Crystal & Symmetry & experiment & Theory & Remark & Result \\
\hline
Pd3 Pt4 Sb1 & I4/mmm & - & r²SCAN & - & field gradient Vzz (Sb) -2.38 ×10²¹ V/m²; field gradient's asymmetry (Sb) 0.00; quadrupole coupling size (Sb) 31.2 MHz; highest NQR line (Sb) 9.36 MHz \\
C28H38Br2Cu2N2P2PtS2 & P-1 & - & r²SCAN+rVV10 & - & volume 10.8 Å³ per atom \\
As1 Ge1 Se1 & C2/m & - & r²SCAN+rVV10 & - & electrons per atom (filled shells, Ge 4s) 1.4; band centre from the valence band top (filled shells, Ge 4s) -9.39 eV; electrons per atom (filled shells, Ge 4p) 2.3; electrons per atom (filled shells, As 4s) 1.7; band centre from the valence band top (filled shells, As 4s) -10.49 eV; electrons per atom (filled shells, As 4p) 3.3 \\
Ag2 La1 Sb2 & Cmcm & - & r²SCAN+rVV10 & - & mean Bader charge (La) 1.50 e; mean Bader charge (Ag) -0.10 e; mean Bader charge (Sb) -0.65 e \\
Bi1 Cu2 O3 & C2/m & - & r²SCAN+U & - & volume 13.3 Å³ per atom \\
Co1 Hf4 Zn3 & P4/mmm & - & r²SCAN + spin-orbit coupling & - & magnetic anisotropy constant 0.87 MJ/m³; magnetic anisotropy energy 0.75 meV per magnetic atom; spin magnetisation 0.11 T \\
Co1 In1 Mn1 Ni1 & F-43m & - & r²SCAN + spin-orbit coupling & - & orbital moments (spins along a, Mn) 0.012 μB; orbital moments (spins along a, Co) 0.046 μB; orbital moments (spins along a, Ni) 0.022 μB \\
B2 C1 Fe2 Y2 & C2/m & - & r²SCAN & - & mean Bader basin volume (Y) 14.4 Å³; mean Bader basin volume (Fe) 12.0 Å³; mean Bader basin volume (B) 14.2 Å³; mean Bader basin volume (C) 12.3 Å³ \\
Nb1 Pd2 Zn1 & P4/mmm & - & r²SCAN & - & plasma frequency 5.56 eV; rms Fermi velocity 6.15 ×10⁵ m/s; resistivity times mean free path 10.7 ×10⁻¹⁶ Ω m²; lowest plasma frequency 5.46 eV; highest plasma frequency 5.60 eV; resistivity times mean free path along best axis 10.1 ×10⁻¹⁶ Ω m² \\
F1 La1 S1 & P6$_{3}$/mmc & F1 La1 S1 (P4/nmm): refractive index 2.06 (at 589 nm, middle principal value); F1 La1 S1 (tetragonal, PbFCl type, P4/nmm): refractive index 2.06 (least principal value, immersion) & r²SCAN shifted to the HSE06 gap & - & refractive index at 589 nm (across c) 2.13; refractive index at 589 nm (along c) 2.22 \\
K$_{4}$(H$_{2}$P$_{2}$O$_{7}$)$_{2}$·H$_{2}$O & C2/c & - & r²SCAN & - & r2SCAN gap without the coupling 6.01 eV \\
Fe1 O4 Ta1 & C2/m & - & HSE06 & - & theoretical least direct gap 3.96 eV; theoretical band gap with spin-orbit coupling 3.83 eV \\
Au1 Br2 Cl1 & P2$_{1}$/c & - & r²SCAN+rVV10 & - & mean Bader charge (Au) 0.64 e; mean Bader charge (Br) -0.14 e; mean Bader charge (Cl) -0.36 e \\
Ag3 Al2 Mg1 & P6$_{3}$/mmc & - & r²SCAN & - & elastic constant (C11) 152 GPa; elastic constant (C12) 76.4 GPa; elastic constant (C13) 63.6 GPa; elastic constant (C33) 80.8 GPa; elastic constant (C44) 9.9 GPa \\
C$_{20}$H$_{28}$Cd$_{3}$N$_{2}$O$_{20}$ & P-1 & - & r²SCAN+rVV10 & - & elastic constant (C44) 22.4 GPa; elastic constant (C55) 15.2 GPa; elastic constant (C66) 17.5 GPa; elastic constant (C14) 4.1 GPa; elastic constant (C15) -7.3 GPa; elastic constant (C16) -11.4 GPa \\
Na3Mg(CO3)2Cl & Fd-3 & - & r²SCAN & - & electron density of states mass 0.59 m_e; effective density of conduction states at 300 K 1.1e+19 per cm³; distance to the next conduction band 0.84 eV; hole mass 16 m_e; hole density of states mass 24 m_e; effective density of valence states at 300 K 2.9e+21 per cm³ \\
Pt4 Sb1 Sn3 Sr2 & P-4m2 & - & r²SCAN & - & states at Fermi level with spin-orbit coupling 0.46 per eV per atom \\
As1 Ga2 Se4 & P4/nnc & - & r²SCAN+rVV10 & - & gap slope with pressure -10.3 meV/GPa; theoretical gap slope with log volume 0.30 eV; hydrostatic bulk modulus 29.1 GPa \\
Co1 Cu1 Mg14 O16 & Pmmm & - & r²SCAN+U shifted to the HSE06 gap & - & refractive index at long wavelengths 1.75; electronic permittivity 3.06; refractive index at 589 nm 1.80; birefringence at long wavelengths 0.156; birefringence at 589 nm 0.246; Abbe number 13 \\
Cd1 Ra2 Sb2 & Ibam & - & r²SCAN+rVV10 & - & energy above hull 0.0 meV/atom; cohesive energy 3.03 eV/atom; density 6.69 g/cm³; formation energy with spin-orbit coupling -0.976 eV/atom \\
Fe1 Pd6 Sn1 & P4/mmm & - & r²SCAN & - & states at the Fermi level per eV per atom of its element (Fe 3d) 0.37; states at the Fermi level per eV per atom of its element (Pd 4d) 0.53; states at the Fermi level per eV per atom of its element (Sn 5s) 0.061; states at the Fermi level per eV per atom of its element (Sn 5p) 0.23 \\
Ta3Al2N & P4132 & - & r²SCAN & metallic, and in good metals electrons carry most of the heat & bulk over shear modulus 1.72; longitudinal sound speed 5.84 km/s; transverse sound speed 3.35 km/s; mean sound speed 3.72 km/s; Debye temperature 456 K; minimum lattice thermal conductivity 1.2 W/(m K) \\
CsNpTe2Cl & P21/m & - & r²SCAN+rVV10 & - & formation energy -1.54 eV per atom \\
Cs1 F6 Na2 Tl1 & R3 & - & HSE06 & - & theoretical band gap 5.33 eV \\